Calculated properties

Calculations on intermetallic Cu₄InAl (space group C2/m) with MVS yield a DOS within ~0.2 eV of EF of 0.208 states/eV per atom.
With MACE-MPA-0 (machine-learned potential), we obtain for CaO₄Si₄ (space group I4₁/amd) a frequency of the lowest Γ-point optical mode (negative values denote imaginary frequencies) of -199.1 1/cm.